Computed values

Formula	Symmetry	Method	Result
B3AsO6	C2, #5	r2SCAN shifted to the HSE06 gap	long-wavelength index of refraction 1.73; ε_inf 3.00; n at 589 nm 1.75; Δn (long-wavelength limit) 0.187; birefringence value (Δn) at λ = 589 nm 0.202; Abbe number 48
Ti5Na4O12	C2/m, #12	r2SCAN shifted to the HSE06 gap	long-wavelength index of refraction 2.03; ε_inf 4.11; n at 589 nm 2.08; Δn (long-wavelength limit) 0.162; birefringence value (Δn) at λ = 589 nm 0.181; Abbe number 25
IrNi2ZnO6	R3, #146	r2SCAN+U shifted to the HSE06 gap	long-wavelength index of refraction 3.49; ε_inf 12.2; n at 589 nm 2.55; Δn (long-wavelength limit) 0.229; birefringence value (Δn) at λ = 589 nm 0.260; photon energy hν at the 1 per micron onset of direct absorption 1.11 eV
CuLaBaS3	Pnma, #62	r2SCAN shifted to the HSE06 gap	long-wavelength index of refraction 2.51; ε_inf 6.31; n at 589 nm 2.76; Δn (long-wavelength limit) 0.026; birefringence value (Δn) at λ = 589 nm 0.090; photon energy hν at the 1 per micron onset of direct absorption 2.12 eV